{"compound": "bare Ge(100), with buckled dimers (p(2×2))", "system": "surface Ge atom (bonded to 3 Ge, and to Mg of the adsorbate; 0.2 Å below the adsorbate-free surface's top heavy atom; one of 2 alike) beside the adsorbed product of the step MgCp2 → Mg(C5H5)* + C5H5*, coverage 0.78 per nm²", "method": "r²SCAN+rVV10", "remark": "the product may have lower forms", "minimum Ge–Ge bond length [Å]": 2.49, "longest Ge-Ge bond distance [Å]": 2.53, "interatomic distance of the Ge-Mg bond (substrate to adsorbate) [Å]": 2.73}